Calculated properties

- a-SiO$_2$ with a surface OH coverage of 4.1 per nm², reaction O-H* + HfCpCl3 → O-HfCl3* + CpH (HfCpCl3 = trichloro(cyclopentadienyl)hafnium) at a full inhibitor layer of bis(dimethylamino)dimethylsilane (bound by SiMe2(NMe2)2 + H* → SiC4H12N* + C2H7N; 2.1 per nm²), less one molecule per cell,, supercell area 1.45 nm², p$_{gas}$ = 10 Pa: transition-state theory on rev-vdW-DF2//r²SCAN+rVV10 (remark: not checked against measurements; one patch of a glass that a learned potential made; the reference layer relaxed to a lower form; the slab has a lower form; with estimated vibrations) log k (base 10, k in s⁻¹) for the surface reaction from the adsorbed state at 250 °C -3.3